{"formula": "wurtzite GaN", "sg": "P63mc", "case": "As on N's site next to Mn on Ga's site, charge +2, spin 1, about C3v symmetry, nucleus: Ga with 3 N at 1.92 Å and 1 As at 2.32 Å, 3.8 Å from the atom with the most spin, mean of 3 alike", "xc": "DD-PBE0 on HSE06 geometries", "e²qQ/h for ⁶⁹Ga [MHz]": 24.6, "atomic spin population (Voronoi partitioning) [electrons]": 0.004}
{"formula": "β-Ga2O3", "case": "substitutional Zn impurity at the Ga site paired with a substitutional F impurity at the O site, charge +1, spin 1/2, on the Ga site with 4 O at a mean 1.84 Å and the O site with 3 Ga at a mean 1.91 Å, about C1 symmetry, nucleus: Ga with 6 O at 1.92 to 2.07 Å, 2.03 Å from the atom with the most spin", "xc": "DFT-HSE06", "remark": "the sign means little, as η is near 1", "e²qQ/h for ⁶⁹Ga [MHz]": 11.0, "EFG asymmetry parameter η": 0.98}